Within r2SCAN, Ag2TeS3 (space group Cc, monoclinic) (remark: without LO-TO splitting) is found to have a maximum zone-center phonon frequency (no LO-TO splitting) of 364 cm⁻¹.

Within PBEsol, Cu4As (space group I4/m, tetragonal) (+2.4% [110] uniaxial strain) (remark: without LO-TO splitting) is found to have a maximum zone-center phonon frequency (no LO-TO splitting) of 210 cm⁻¹.

YScInN3 (space group P3m1) was studied in PET-MAD-S 1.6 (machine-learned potential) (remark: without LO-TO splitting), where its maximum zone-center phonon frequency (no LO-TO splitting) equals 611 cm⁻¹.

CuBr3 (space group R-3m) was studied in PET-OMAD-S (machine-learned potential) (remark: without LO-TO splitting), where its maximum zone-center phonon frequency (no LO-TO splitting) equals 175 cm⁻¹.

CdSiF6 (space group Fm-3m) was studied in HSE06 (remark: without LO-TO splitting), where its maximum zone-center phonon frequency (no LO-TO splitting) equals 726 cm⁻¹.

Ti3Au (space group P4/mmm, tetragonal) (+2% (001) biaxial strain) was studied in PET-OMAD-S (machine-learned potential) (remark: without LO-TO splitting), where its maximum zone-center phonon frequency (no LO-TO splitting) equals 267 cm⁻¹.

Within r2SCAN, SrAl2O4 (space group Pnma) (at 2.5 GPa) (remark: without LO-TO splitting) is found to have a maximum zone-center phonon frequency (no LO-TO splitting) of 784 cm⁻¹.

Within r2SCAN, In2Al2AsSb3 (space group P3m1, trigonal) (remark: without LO-TO splitting) is found to have a maximum zone-center phonon frequency (no LO-TO splitting) of 347 cm⁻¹.